Calculated properties

Crystal	Case	Functional	Remark	Result
aqueous cleavage of the Si-O bond of SiF2-O in the ring SiF2O(SiH2O)4 (a cluster model of SiO2) by OH⁻	3 added explicit waters, c(etchant) = 1 mol/L, along the associative path	ωB97M-V/C-PCM//B3LYP-D4	this method missed its lab check; no saddle was found, so a constrained structure stands in for it	Gibbs energy of the first transition state relative to the separated reactants (Si-O forms and H transfer, 25 °C) 40.3 kJ/mol
Ge–Ge bond scission by OH⁻ in water for the germanium model cluster GeF3–GeH3	3 added explicit waters, c(etchant) = 1 mol/L, along the associative path	PBE0-D3(BJ)/SMD//B3LYP-D4	this method missed its lab check; no saddle was found, so a constrained structure stands in for it	Gibbs energy of the first transition state relative to the separated reactants (Ge-O forms and H transfer, 25 °C) 37.2 kJ/mol
cleavage of the Ge–Si bond by aqueous F⁻ in the Ge(GeH3)2(OH)-SiH3 cluster model of SiGe	3 extra explicit H2O, [etchant] = 1 M, direct route, no adduct	r²SCAN-D4/SMD//B3LYP-D4	this method missed its lab check; no saddle was found, so a constrained structure stands in for it	Gibbs energy of the first transition state relative to the separated reactants (Ge-F forms and Ge-Si breaks, 25 °C) 136.0 kJ/mol
breaking of the silicon-hydrogen bond in Si(GeH3)2F-H (a molecular model of SiGe) by the F⁻ ion in water	3 added explicit waters, c(etchant) = 1 mol/L, along the associative path	ωB97M-V/SMD//B3LYP-D4	this method missed its lab check; no saddle was found, so a constrained structure stands in for it	Gibbs energy of the first transition state relative to the separated reactants (Si-F forms, 25 °C) 31.7 kJ/mol
water-induced Si–F bond scission in the Si(SiH3)3–F cluster model of post-halogen-etch Si in aqueous media	extra explicit H2O: 3, medium: pure water, mechanism: associative	ωB97M-V/SMD//B3LYP-D4	this method missed its lab check; in ωB97M-V/SMD it lies below a neighboring minimum, so is no barrier from that side	Gibbs energy of the first transition state relative to the separated reactants (Si-O forms and 2 H transfers, 25 °C) 71.8 kJ/mol
joint attack of HF and H3O⁺ on Si(OH)3-OHf(OH)3 (a cluster representing hafnium silicate) that breaks the Si–O bond in water	explicit solvation by 3 extra waters, 1 molar etchant in preassociated form, associative channel	ωB97M-V/SMD//B3LYP-D4	this method missed its lab check; a structure keeps a stray imaginary mode; includes the metal's uptake of water; the metal may hold too few waters; forms with a further bridge, which can be much lower, were left out	Gibbs energy of the first transition state relative to the separated reactants (Si-F forms and H transfer, 25 °C) -55.6 kJ/mol
the aqueous cleavage of the Si-N bond of SiF3-NHSiH3 (a cluster model of silicon nitride) by HF2⁻	3 further explicit waters, etchant at 1 mol/L, associative path	PBE0-D3(BJ)/SMD//B3LYP-D4	this method missed its lab check; the vibrations don't confirm a saddle	Gibbs energy of the first transition state relative to the separated reactants (Si-F forms, 25 °C) 26.5 kJ/mol
aqueous oxidation of the Si-Si bond of SiF-Si across the dimer of a nine-atom cage cut from Si(100) and capped with H (a cluster model of silicon) by H2O2	stepwise oxidative pathway, 1 M etchant, 3 added explicit waters	ωB97M-V/C-PCM//B3LYP-D4	this method missed its lab check; in ωB97M-V/SMD it lies below a neighboring minimum, so is no barrier from that side	Gibbs energy of the first transition state relative to the separated reactants (Si-O forms and H transfer, 25 °C) 67.9 kJ/mol